First-principles data

| crystal | system | functional | remark | result |
|---|---|---|---|---|
| clean molybdenum (110) surface | reaction MoO2Cl2 → MoO2Cl* + Cl* at a full inhibitor layer of (dimethylamino)dimethyl(3,3,3-trifluoropropyl)silane (bound by SiMe2(C2H4CF3)(NMe2) → SiC7H15NF3* + ½ H2; 2.0 per nm²), in-plane cell area 1.54 nm² | r²SCAN+rVV10 | not checked against measurements; other bonds change too; the inhibitors move aside, over an unknown barrier | reaction energy from the separated reactants to the adsorbed products -5.18 eV |
| a-SiO₂ with an OH site density of 4.1 sites/nm² | reaction O-[C3H9Si]* + NiCp2 → O-Ni(C5H5)* + [C3H9Si]C5H5 (NiCp2 = bis(cyclopentadienyl)nickel) at a full inhibitor layer of (dimethylamino)trimethylsilane (bound by SiMe3(NMe2) + H* → SiC3H9* + C2H7N; 2.8 per nm²), less one molecule per cell,, in-plane cell area 1.45 nm² | r²SCAN+rVV10 | not checked against measurements; one patch of a glass that a learned potential made; the slab has a lower form | reaction energy from the separated reactants to the adsorbed products 1.68 eV |
| Cu2O(100) with 5.6 bridging OH per nm² (a model of copper's native oxide), carrying the product of Ru(C6H6)(chd) → C12H13Ru* + H* (by C-H scission, and then H2O leaves to the gas, taking the surface's OH with it) | reaction Ru(chd)(C6H5)* + H2 → Ru(C6H5)(H2)* + chd (with the co-reactant's H-H bond parted), in-plane cell area 1.43 nm² | HSE06-D3(BJ)//r²SCAN+rVV10 | not checked against measurements; the precursor's own reaction is doubtful | reaction energy from the separated reactants to the adsorbed products 0.41 eV; reaction energy including product desorption, relative to the separated reactants 1.26 eV; product desorption energy 0.86 eV |
| bare TiN(100) surface | reaction Cu(dmap)2 → Cu(dmap)* + dmap* (Cu(dmap)2 = bis(1-dimethylamino-2-propoxo)copper), in-plane cell area 1.78 nm² | r²SCAN+rVV10 | not checked against measurements; a structure isn't fully relaxed | reaction energy from the separated reactants to the adsorbed products -4.11 eV |
| native oxide of Co metal (wurtzite CoO(0001) model, 5.7 bridging OH groups per nm²) | reaction Ru(EtCp)2 → C14H17Ru* + H* (by C-H scission, and then H2O leaves to the gas; Ru(EtCp)2 = bis(ethylcyclopentadienyl)ruthenium) at a full inhibitor layer of (dimethylamino)trimethylsilane (bound by SiMe3(NMe2) + H* → SiC3H9* + C2H7N; 2.8 per nm²), in-plane cell area 1.40 nm² | optB88-vdW//r²SCAN+rVV10 | not checked against measurements; this method nearly closes the oxide's gap | reaction energy from the separated reactants to the adsorbed products 1.10 eV; reaction energy including product desorption, relative to the separated reactants 1.93 eV |
| bare RuO₂(110) surface | reaction Hf(NMe2)4 → Hf(NMe2)3* + NMe2* (Hf(NMe2)4 = tetrakis(dimethylamido)hafnium), in-plane cell area 1.18 nm² | RPBE//r²SCAN+rVV10 | not checked against measurements; its electronic state is in doubt; r2SCAN+rVV10's magnetism here may be an artefact | reaction energy with the products still adsorbed and the surface annealed, referenced to the separated reactants -1.72 eV |
| clean platinum (111) surface | reaction [C2H3O2]* + Ru(tmm)(CO)3 → [C2H3O2]Ru(tmm)(CO)2* + CO (Ru(tmm)(CO)3 = tricarbonyl(trimethylenemethane)ruthenium) at a full inhibitor layer of acetic acid (bound by AcOH → C2H3O2* + ½ H2; 7.2 per nm²), in-plane cell area 1.67 nm² | optB88-vdW//r²SCAN+rVV10 | not checked against measurements | reaction energy from the separated reactants to the adsorbed products 0.93 eV; reaction energy including product desorption, relative to the separated reactants 0.95 eV |
| 4H-SiC(0001), with one H on each top Si atom | reaction Si-H* + MoCl5 → Si-MoCl4* + HCl, 0.98 nm² cell | HSE06-D3(BJ)//r²SCAN+rVV10 | not checked against measurements; on the hexagonally stacked one of this polytype's two terraces | reaction energy including product desorption, relative to the separated reactants 1.06 eV |